First-principles data

- melt-quenched amorphous InGaZnO4 (quench rate 3 K/ps), O atom (bonded to 1 In and 2 Ga; 1.71 Å from the defect) at interstitial H (charge -1; as a hydroxyl; nearest metals Ga at 2.3 Å, Ga at 2.5 Å, In at 2.7 Å, In at 2.9 Å and Ga at 2.9 Å): r²SCAN (remark: not checked against measurements; a learned potential made the glass; it may ionize in a larger cell; metals trap two of the electrons, and in HSE06 such forms are almost never as stable as charge +1; includes a lasting rearrangement of the glass; without the cell's charged background, about 0.2 eV higher per unit of positive charge; with the core hole its sign may differ) initial-state O 1s binding-energy shift (relative to its element's mean in the defect-free film) 0.85 eV, initial-state O 1s binding-energy shift (relative to the same atom without the defect) 0.24 eV